First-principles data

Formula	Symmetry	Case	Functional	Calculated band-gap energy [eV]	expt.
TiO2(B)	C2/m	+1.5% shear strain between [001] and [010]	LDA+U	3.10	TiO2 (TiO2 (B), C2/m): band gap 3.0 eV (n-type)
Al4GaSb4As	Imm2	-	evGW0@r²SCAN	1.48	-